{"compound": "kesterite-type SnZnCu2S4", "system": "Na_Zn, 1 out of 4", "method": "BEEF-vdW", "calculated widest gap near the Fermi level [eV]": 0.288, "calculated gap between filled and empty levels [eV]": 0.000}
{"compound": "Al6Cu3Sr2", "space_group": "P31m", "system": "v_Cu[0], 33-atom host supercell", "method": "GGA-PBEsol", "density of states within about 0.4 eV of the Fermi level [states/eV per atom]": 0.454}
{"compound": "In4N3As", "space_group": "Pmm2", "system": "Ge substituting for In (next to 2 N), 1 in 16", "method": "r²SCAN", "substitution energy [eV]": 0.52}
{"compound": "Bi3Mg2Sr4P", "space_group": "Cm", "method": "DFT-LDA", "electron effective mass [m_e]": 0.07}
{"compound": "GaRh4Sc3", "space_group": "R-3m", "system": "Ga_Sc[0] (14-fold site), 32-atom cell, chemical potentials of the pure elements", "method": "SevenNet-l3i5 (machine-learned potential)", "formation energy [eV]": 0.77}
{"compound": "Ga2Al2P3Sb", "space_group": "P3m1", "system": "neutral Al-on-Sb antisite, 32-atom cell", "method": "GGA-PBEsol", "remark": "doubtful", "net spin moment of the cell [μB]": 0.208, "largest spin moment on one atom [μB]": 0.022}
{"compound": "Zn2Cd3MgS6", "space_group": "P31m", "method": "MACE-MPA-0+D3(BJ) (machine-learned potential)", "lowest optical phonon at the zone centre (negative if imaginary) [cm⁻¹]": 51.51}
{"compound": "Ga2Si2O7", "space_group": "P21/c", "system": "(010) surface, 9.4 Å film", "method": "BEEF-vdW", "remark": "doubtful: it includes the strain energy of another functional's geometry", "surface energy [J/m2]": 0.97}
{"compound": "ZnRu2Cr (110) surface", "space_group": "P4/mmm", "system": "6.1 Å thick film", "method": "HISS", "remark": "doubtful: it includes the strain energy of another functional's geometry", "surface energy [J/m2]": 3.03}
{"compound": "Rh4IrV", "space_group": "Cmmm", "method": "GGA-PBEsol", "elastic Debye temperature [K]": 503.3}
{"compound": "Ga5IrSc3 (10-10) surface", "space_group": "P-62m", "system": "22.8 Å thick film", "method": "r2SCAN+SOC", "work function [eV]": 3.70}
{"compound": "SrCuBi", "space_group": "P-6m2", "system": "(11-20) surface, 4.5 Å film", "method": "r²SCAN", "electron affinity [eV]": 2.79}
{"compound": "Y2Zn2In", "space_group": "P4/mbm", "system": "La substituting for Y, 1 in 12", "method": "HSE", "density of states within about 0.4 eV of the Fermi level [states/eV per atom]": 0.572}
{"compound": "Fe4La3CaO12", "space_group": "Pm", "method": "r²SCAN", "density of states within about 0.4 eV of the Fermi level [states/eV per atom]": 0.225, "spin polarisation near the Fermi level [%]": 0.61, "largest spin moment on one atom [μB]": 3.829}
{"compound": "LaIrPdGa2", "space_group": "P4/nmm", "system": "neutral Ga vacancy (5-fold site), 30-atom cell", "method": "GGA-PBEsol", "mean outward shift of the defect site's first shell of neighbours [Å]": -0.456, "largest shift of a host atom [Å]": 1.296}
{"compound": "Ba2SrZn2Ga2", "space_group": "R-3m", "system": "neutral Sr vacancy, 28-atom cell, from the pure elements", "method": "r2SCAN+rVV10", "formation energy [eV]": 3.36}